Calculated properties

At the HSE06 level, LaNiAu2 (space group Cmcm) (remark: doubtful: it includes the strain energy of another functional's geometry) shows a formation energy per atom of -0.60 eV atom⁻¹.
At the r2SCAN level, ZnHgBa4Cu2O8 (space group I4/mmm) shows a formation energy per atom of -1.93 eV atom⁻¹.
At the r2SCAN+SOC level, InGa2Al2Sb5 (space group Cm) (remark: doubtful: it includes the strain energy of another functional's geometry) shows a formation energy per atom of -0.24 eV atom⁻¹.
At the TM level, CoPd2Al3 (space group P4/mmm) (remark: doubtful: it includes the strain energy of another functional's geometry) shows a formation energy per atom of -0.74 eV atom⁻¹.